Compound & Case & Method & Remark & Result \\
\hline
adsorption structure of N2O on dehydrated a-SiO2 bearing 1.4 free OH nm⁻² and strained, surface-exposed silicon atoms & not dissociated, surface concentration 0.69E14 cm-2 & r2SCAN+rVV10 & this method missed its lab check; one small patch, and a learned potential made the glass; the surface is metastable, as it has a lower form & adsorption energy E_ads (negative = exothermic) -0.35 eV \\
SiH(NMe2)3 adsorbed on fluorinated monoclinic HfO2(001), with 7.6 bridging F per nm² & not dissociated, surface concentration 0.95E14 cm-2 & r2SCAN+rVV10 & not checked against measurements; partly dissociated, with a bond stretched by over 18%; one of several forms of this termination; the surface is metastable, as it has a lower form & adsorption energy E_ads (negative = exothermic) -1.79 eV \\
AlMe3 adsorbed on GaN(0001), with three F for every four top Ga atoms & not dissociated, surface concentration 0.95E14 cm-2 & rev-vdW-DF2//r2SCAN+rVV10 & not checked against measurements; the slab has an unscreened polarization field; counts from the monomer, though the vapour can be largely dimers; at best metastable, as a reacted form is lower in r2SCAN+rVV10; a bond of the surface opens & adsorption energy E_ads (negative = exothermic) -2.96 eV \\
SiMe3(NHSiMe3) adsorbed on bare Ru(0001) & not dissociated, surface concentration 0.99E14 cm-2 & rev-vdW-DF2 & the same calculation in r2SCAN+rVV10 missed its lab check; at best metastable, as a reacted form is lower in r2SCAN+rVV10 & adsorption energy E_ads (negative = exothermic) -0.79 eV \\
EtOH adsorbed on bare MgO(100) & not dissociated, surface concentration 0.71E14 cm-2 & rev-vdW-DF2//r2SCAN+rVV10 & - & adsorption energy E_ads (negative = exothermic) -0.66 eV \\
NH3* on Rh(111) with C5H5 preadsorbed at 1.3 nm⁻² & 1.57 nm² of surface per periodic cell & r2SCAN+rVV10//rev-vdW-DF2 & the same calculation in rev-vdW-DF2 missed its lab check on clean surfaces; the slab's lower magnetic state isn't used & E_ads (negative if bound) -1.09 eV \\
Ir(MeCp)(chd) adsorbed on Ir(111) precovered with 1.2 (MeCp) per nm² & 1.61 nm² cell, chd: 1,3-cyclohexadiene & optB88-vdW//rev-vdW-DF2 & the same calculation in rev-vdW-DF2 missed its lab check on clean surfaces & E_ads (negative if bound) -1.13 eV \\
Si2Cl6 adsorbed on the Si-terminated CoSi2(111) surface pre-covered by 2.7 Co nm⁻² & 1.12 nm² of surface per periodic cell & r2SCAN+rVV10//rev-vdW-DF2 & the same calculation in rev-vdW-DF2 missed its lab check on clean surfaces; may include the slab's own magnetism & E_ads (negative if bound) -0.86 eV \\
SiBr2I2 on the silicon-terminated (021) surface of C49-phase TiSi2 (lattice parameters a < c < b) & - & RPBE//rev-vdW-DF2 & the same calculation in rev-vdW-DF2 missed its lab check; some starts fell apart, so it may be short-lived & E_ads (negative if bound) 0.28 eV; E_f (vs. HBr(g), SiH4(g), HI(g), H2(g)) -2.19 eV \\
trifluoroacetylacetone (enol) adsorbed on Si(100)-(2×1), with one Cl on each dimer atom & not dissociated, surface concentration 0.85E14 cm-2 & rev-vdW-DF2//r2SCAN+rVV10 & not checked against measurements & adsorption energy E_ads (negative = exothermic) -0.36 eV \\
PhSH adsorbed on TiN(111), with a full layer of O in the places of the next N, and H on one O in three & not dissociated, surface concentration 1.08E14 cm-2 & rev-vdW-DF2 & not checked against measurements; an idealized termination & adsorption energy E_ads (negative = exothermic) -0.80 eV \\
CO adsorbed on the Al/Co termination of CoAl(110) & - & RPBE//rev-vdW-DF2 & the same calculation in rev-vdW-DF2 missed its lab check & E_ads (negative if bound) -1.90 eV; reaction energy to form it from the gases CH4, H2O and H2 0.82 eV \\